Simulation summary

Formula	Space group	Case	Method	Remark	Aluminum-27 A-tensor principal value closest to zero [MHz]	Intermediate-magnitude principal value of the ²⁷Al hyperfine tensor [MHz]	Largest-magnitude principal value of the ²⁷Al hyperfine tensor [MHz]
wurtzite AlN	P63mc	C on N's site next to C on N's site, charge -1, spin 1/2, about Cs symmetry, nucleus: Al with 1 C at 1.91 Å and 3 N at 1.91 to 1.93 Å, 1.91 Å from the atom with the most spin	hybrid DFT (HSE06)	the isotropic part lacks core polarization	7.97	8.07	13.9